DFT results

When the reaction 1/2 I2(g) → I(surface) on I-adsorbed InP(110) (θ = 4.1 I/nm², initially adsorbate-free surface) (1.47 nm² cell) is calculated with HSE06//r2SCAN+rVV10 (remark: r2SCAN+rVV10 missed its lab check on metals; a rebuilt layer, which a real surface needn't reach), the average reaction energy from zero to this coverage is -1.19 eV and the coverage-averaged reaction energy, 2.7 nm⁻² → this coverage is -1.21 eV.
When Hf0.75Zr0.25O2:Sr (Pca2₁, 3.12% cation-site substitution, 1.56% of O sites vacant for charge balance) (stress-free, one quasi-random Hf23Zr8SrO63 cell, uniform polarization reversal through the tetragonal structure) is calculated with GGA-PBEsol (remark: not checked against measurements), the barrier height for polarization switching is 60.8 meV per formula unit, the E_reversed − E_initial (dopants fixed in place) is 25.6 meV per formula unit and the spontaneous polarization Ps (half the switched charge along c) is 49.7 μC cm⁻².
We ran DD-RSH-CAM on the Si_i defect in polar orthorhombic zirconium oxide (remark: a lower state may be missing; this method missed its lab check) and found that its maximum stable charge state, q_max is 4 e.
We ran RPBE//rev-vdW-DF2 on the loss of one H atom from adsorbed CH3CH2I to the Ru(0001) surface, leaving CH3CHI* and H*, at an iodine precoverage of 4.9 atoms per nm² (1.02 nm² cell) (remark: any barrier to entering the layer is left out) and found that its apparent activation barrier, referenced to the gas-phase reactant is 1.97 eV.
When the second transition state of water-phase Si-C scission in the low-k organosilicate model Si(OH)3-CH3 by HF2⁻ (4 further explicit waters, etchant at 1 mol/L, associative path; at this point: Si-C breaks and H transfer) is calculated with ωB97M-V/SMD//B3LYP-D4, the WBI(Si–C_leaving) is 0.39, the IAO partial charge of the central Si is 1.87 e and the intrinsic atomic orbital (IAO) charge of the departing carbon is -0.95 e.
We ran PBEsol on HSE06 geometries on N on O's site next to Na on Mg's site in MgO [Fm-3m] (charge 0, spin 1, about C2v symmetry, nucleus: O with 5 Mg at 2.02 to 2.12 Å and 1 Na at 2.22 Å, 3.08 Å from the atom with the most spin, mean of 4 alike) and found that its isotropic hyperfine interaction with the oxygen-17 nucleus is -0.96 MHz, its ¹⁷O anisotropic HFCC A_aniso (A∥ = A_iso + 2A_aniso) is -3.22 MHz, its electric quadrupole interaction constant eQV_zz/h of O-17 is 1.00 MHz and its net unpaired spin inside the atomic Voronoi polyhedron is 0.038 electrons.
We ran r²SCAN on an excess Co atom in non-crystalline Zr2Al2O7 (charge 0, mean over cells) (remark: a learned potential made the glass; charge or spin leaves the guest in some cells) and found that its Bader charge of cobalt (Co) at the saddle point of the diffusion hop is 0.69 e, its net spin moment at the transition state of migration is 2 μ_B, its distance from Co to its nearest atom at the transition state of migration is 1.90 Å and its glass strain energy at the top of the migration barrier is 3.35 eV.
We ran transition-state theory on RPBE//r2SCAN+rVV10 on the reaction F* + H* → HF (ligand's removal by adsorbed hydrogen; following HF → F* + H*) on clean Co(0001) (0.84 nm² cell) (remark: not checked against measurements) and found that its log k (base 10, s⁻¹), 100 °C is -0.3, its log k (base 10, s⁻¹), 200 °C is 2.8, its log k (base 10, s⁻¹), 300 °C is 4.8 and its log k (base 10, s⁻¹), 400 °C is 6.2.